Computed values

## Hf<sub>2</sub>S<sub>3</sub>Se in Cm, ultrathin sheet, 3 layers
rVV10 results
electron affinity: 5.25 eV

## TiSnO<sub>4</sub> in Cmmm, (010) surface, 10.0 Å film
DFT-PBE results
remark: doubtful: it includes the strain energy of another functional's geometry
surface energy γ: 0.74 J/m^2